Simulation summary

AlSc6N7 [C2/m]; HSE06; lattice constant a 9.900 Å; lattice constant b 4.454 Å; lattice constant c 7.002 Å; density 4.290 g/cm³; mean distance to the nearest neighbour 2.177 Å; β of the conventional cell 98.15 °
beta-TaNO [P21/c], Cr substituting for Ta, 1 in 8; HSE06; lattice constant a 4.951 Å; lattice constant b 4.992 Å; lattice constant c 5.125 Å; mean distance from the doped site to its 7 nearest neighbours 2.020 Å; change in volume per atom -1.899 %
La2Ni3PtGe4 [C222], As substituting for Ge (site 1 of 3), 1 in 12; r²SCAN; lattice constant a 5.993 Å; lattice constant b 5.988 Å; lattice constant c 9.818 Å; mean distance from the doped site to its 4 nearest neighbours 2.394 Å; change in volume per atom 0.116 %
ordered ZnS0.2Te0.8 [Cm]; r²SCAN; lattice constant a 7.291 Å; lattice constant b 21.16 Å; lattice constant c 4.226 Å
tetragonal spinel V2MnO4 [I41/amd], Ti(V), substituted fraction x = 1/8; r²SCAN (remark: not the ground state); lattice constant a 6.044 Å; lattice constant c 8.475 Å; mean distance from the doped site to its 6 nearest neighbours 1.986 Å; change in volume per atom 1.194 %
Na2LiScCl6 [R3]; r²SCAN; lattice constant a 6.717 Å; lattice constant c 17.68 Å
Al12Mo [Im-3], Nb(Al), substituted fraction x = 1/48; r²SCAN; lattice constant a 7.542 Å; mean distance from the doped site to its 11 nearest neighbours 2.820 Å; change in volume per atom 0.279 %
ZnTe (zinc telluride) [P6422], Ir(Zn), substituted fraction x = 1/12; r²SCAN; lattice constant a 4.235 Å; lattice constant c 9.780 Å; mean distance from the doped site to its 4 nearest neighbours 2.735 Å; change in volume per atom -2.017 %
MnCuIn2S4 [I-42m]; PBEsol; lattice constant a 5.613 Å; lattice constant c 11.09 Å
GaRhSe3, Sn(Ga) in a sheet, substituted fraction x = 1/4; r²SCAN; lattice constant a 3.780 Å; lattice constant b 6.449 Å; height between the outermost atoms 6.366 Å; mean distance from the doped site to its 4 nearest neighbours 2.693 Å; change in area per atom 2.111 %
Al3Ni4Hf [P4/mmm]; r²SCAN; lattice constant a 4.162 Å; lattice constant c 5.940 Å
Sr3SeTe2 [P-3m1]; r²SCAN; lattice constant a 4.635 Å; lattice constant c 11.39 Å
PdPtHf4 [P4/mmm], Ti(Hf) (next to 9 Hf, 1 Pd and 4 Pt), 12.5% Ti substitution; r²SCAN; lattice constant a 3.264 Å; lattice constant c 10.62 Å; mean distance from the doped site to its 14 nearest neighbours 3.082 Å; change in volume per atom -2.114 %
1T-TiS2 [P-3m1], W substituting for Ti, 1 in 9; r2SCAN+rVV10; lattice constant a 3.381 Å; lattice constant c 5.769 Å; mean distance from the doped site to its 6 nearest neighbours 2.409 Å; change in volume per atom -1.216 %
La2IrIn8 [Cmmm], Hf substituting for La, 1 in 6; r²SCAN; lattice constant a 6.630 Å; lattice constant b 6.667 Å; lattice constant c 12.27 Å; mean distance from the doped site to its 13 nearest neighbours 3.264 Å; change in volume per atom -2.320 %
NbVSb4 [Cm], Hf substituting for Nb, 1 in 6; r²SCAN; lattice constant a 10.18 Å; lattice constant b 3.651 Å; lattice constant c 8.268 Å; mean distance from the doped site to its 9 nearest neighbours 2.955 Å; change in volume per atom 0.662 %